- Ag$_2$ZnPbS$_4$ (I$\bar{4}$): r2SCAN (remark: doubtful: the gap is so narrow that the bands may be crossed or inverted) calculated minimum direct energy gap 0.027 eV
- SrZnAl2O5 (C2): r2SCAN mean atomic volume 12.1 Å^3/atom
- Sr$_2$CuZnN (P4/mmm): r2SCAN mean atomic volume 21.7 Å^3/atom
- H$_2$AlCoO$_4$ (Cm): r2SCAN+rVV10 mean nearest-neighbour (NN) distance of cobalt for a coordination number of 6 1.906 Å, mean nearest-neighbour (NN) distance of aluminum for a coordination number of 6 1.896 Å
- YNiHgGe$_2$ (I$\bar{4}$m2), (001)-plane biaxial strain: +2.25%: PBEsol mean atomic volume 18.6 Å^3/atom
- Ti$_2$WRh$_3$ (P4/mmm): PBEsol E$_f$ -0.52 eV/atom
- CeZrPd$_2$Sb$_2$ (P$\bar{3}$m1): r2SCAN (remark: not the ground state; doubtful) E$_f$ -0.93 eV/atom
- Sc$_3$Zn$_2$Ga (P$\bar{3}$m1), (0001)-plane biaxial strain: -1.6%: HSE06 density of states N(E) averaged over approximately E$_F$ ± 0.2 eV 0.493 states/eV per atom, elastic strain energy 6.323 meV atom⁻¹, avg. in-plane stress (+ = tension) -3.614 GPa
- Cs$_4$AsI (R$\bar{3}$m): LDA density of states N(E) averaged over approximately E$_F$ ± 0.4 eV 0.670 states/eV per atom
- TiTe$_3$ (P2$_1$/m): r2SCAN-L density of states N(E) averaged over approximately E$_F$ ± 0.2 eV 0.347 states/eV per atom
- ordered Ga$_{0.2}$Al$_{0.8}$P (I$\bar{4}$), (110)-plane biaxial strain: +0.5%: TM mean atomic volume 20.3 Å^3/atom
- V$_3$Mo$_5$ (Im$\bar{3}$m): LDA lowest zone-center optical phonon frequency (negative if imaginary) 186.7 cm-1